Calculated properties

With r²SCAN with HSE06's shift, we obtain for amorphous Hf0.52La0.3Si0.18O1.85 (remark: a learned potential made the glass) a calculated Tauc-plot optical bandgap of 5.64 eV and a refractive index n at λ = 633 nm of 1.964.

With r²SCAN with HSE06's shift, we obtain for amorphous B0.67Si0.33OxNy (N/(N+O) = 0.5) (remark: a learned potential made the glass) a calculated Tauc-plot optical bandgap of 4.96 eV and a refractive index n at λ = 633 nm of 1.691.

With r²SCAN with HSE06's shift, we obtain for amorphous Si0.94B0.06OxNy (N/(N+O) = 0.16) (remark: a learned potential made the glass) a calculated Tauc-plot optical bandgap of 6.06 eV and a refractive index n at λ = 633 nm of 1.551.

With r²SCAN with HSE06's shift, we obtain for amorphous Ta0.71Ti0.17Ge0.12O2.355 (remark: a learned potential made the glass) a calculated Tauc-plot optical bandgap of 4.50 eV and a refractive index n at λ = 633 nm of 2.074.